First-principles data

crystal, symmetry, system, functional, remark, result
gaseous TiCl3(O2CH), -, name: trichloro(formato)titanium, G0W0@ωB97X-D3(BJ)//ωB97X-D3(BJ), not checked against measurements, "BE of occupied level 1 (levels counted from the highest, degeneracies grouped) 11.5 eV; BE of occupied level 2 (levels counted from the highest, degeneracies grouped) 11.7 eV; BE of occupied level 3 (levels counted from the highest, degeneracies grouped) 12.2 eV; BE of occupied level 4 (levels counted from the highest, degeneracies grouped) 12.4 eV; BE of occupied level 5 (levels counted from the highest, degeneracies grouped) 12.7 eV; BE of occupied level 6 (levels counted from the highest, degeneracies grouped) 12.9 eV"
CaF2(111), -, "reaction Ca* + 2 F* + 2 HI(g) → Ca vacancy + CaI2(g) + 2 HF(g) at a top Ca atom (originally bonded to 7 F), 1.52 nm² cell", ωB97M-V//r²SCAN+rVV10, r2SCAN+rVV10 missed its lab check on which materials etch, "overall reaction energy, normalised to the number of atoms removed 5.97 eV"
"hydroxylated monoclinic HfO2(-111), with 2.3 terminal OH and 2.3 bridging OH per nm²", -, "C atom (in C8H10O2Ru; bonded to O and Ru; one of 2 alike) of the adsorbed product of the step Ru(dmbd)(CO)3 → Ru(dmbd)(CO)2* + CO (dmbd = 2,3-dimethylbutadiene), coverage 0.76 per nm²", HSE06 ΔSCF on r²SCAN+rVV10 geometries, not checked against measurements; the product may have lower forms, core-level C 1s binding-energy shift (relative to C bonded to O and Ru in gaseous Ru(dmbd)(CO)3) -1.06 eV
the gas-phase dissociative electron attachment e⁻ + LaH(OEt)2 → La(OEt)2 + H⁻, -, -, CCSD(T)//ωB97X-D3(BJ), not checked against measurements, thermochemical threshold E_th(0 K) 2.03 eV
cubic Y2O3, -, "substitutional Al impurity at the Y site (Al_Y), charge +1, spin 1/2, on the Y site with 6 O at a mean 2.28 Å, about C1 symmetry, nucleus: O with 4 Y at 2.23 to 2.36 Å, 2.76 Å from the atom with the most spin", HSE06 hybrid DFT, -, p-orbital spin population in the atom's PAW sphere 0.059 electrons
hexagonal La2O3, No. 164, "substitutional Bi impurity at the La site (Bi_La), charge +1, spin 1/2, about C3v symmetry, nucleus: La with 7 O at 2.37 to 2.77 Å, 4.67 Å from the atom with the most spin, mean of 3 alike", HSE06 hybrid DFT, this charge is never the stable one, site spin magnetisation (Voronoi-cell integration) 0.000 electrons
a-InGaZnO (In:Ga:Zn = 1:1:2), -, "O atom (bonded to 1 In and 2 Ga; 2.74 Å from the defect) at an O vacancy holding one H (charge +1; as H on metal; the missing O was bonded to 1 In, 1 Ga and 2 Zn; nearest metals Ga at 1.8 Å, Zn at 2.2 Å, In at 2.5 Å, Zn at 2.9 Å and Ga at 3.2 Å)", LAK on r²SCAN geometries, such values missed their lab check; a learned potential made the glass, C_Q(¹⁷O) 5.35 MHz
the gas-phase reaction [AlMe2Et]2 → 2 AlMe2Et, -, -, a collision-limit estimate on ωB97M(2)//PBE0-D3(BJ), not checked against measurements; at the collision or kT/h limit, log10 of an upper bound on the high-pressure rate constant in s⁻¹ at 300 °C 13.1
CoSi, No. 198, H bound to the Si vacancy, PBEsol on rescaled r²SCAN geometries, not checked against measurements, log₁₀ c_v for 50% H trapping at 100 °C (c_v in vacancies per host atom) -18.7; log₁₀ c_v for 50% H trapping at 400 °C (c_v in vacancies per host atom) -10.5; log₁₀ c_v for 50% H trapping at 800 °C (c_v in vacancies per host atom) -6.7
Pd(111) (clean surface), -, "C atom (in C3H9Si; bonded to 3 H and Si; one of 3 alike) of reacted SiHMe3 (split into C3H9Si (on Pd) and H (on Pd)), adsorbed at an areal density of 0.95/nm²", r²SCAN+rVV10, other products may be lower, shortest C–H bond length 1.09 Å; longest C–H bond length 1.10 Å; r(C-Si) 1.88 Å; height z (z = 0 at the top heavy atom of the adsorbate-free surface) 3.0 Å
reaction TiCpCl* → TiCl* + (Cp)* on Si/Ti-terminated Ti5Si3(0001), -, -, r²SCAN+rVV10//rev-vdW-DF2, "this method puts whole depositions too far uphill; run without spin, with rev-vdW-DF2's change with spin added; the program warned about an electronic state", reaction energy with each species adsorbed separately 0.42 eV
reaction Al(C2H5)3* → Al(C2H5)2* + C2H5* on the Al/Sc termination of Al3Sc(111) precovered by I at 5.2 per nm², -, cell cross-section 1.16 nm^2, rev-vdW-DF2, this method missed its lab check on clean surfaces' barriers; the saddle has no imaginary mode on a rigid slab, transition-state energy relative to the adsorbed reactant 0.43 eV